Calculated properties

Within HSE06 hybrid DFT, Ni on La's site in hexagonal La2O3 (P-3m1) (charge +1, spin 2, about Cs symmetry, nucleus: La with 7 O at 2.37 to 2.76 Å, 3.93 Å from the atom with the most spin, mean of 2 alike) (remark: hardly checked against measurements for such a metal; a lower, rearranged state exists; the isotropic part lacks core polarization) is found to have an isotropic ¹³⁹La hyperfine coupling a of 3.76 MHz and an axial ¹³⁹La hyperfine coupling b (A∥ = a + 2b) of 1.01 MHz.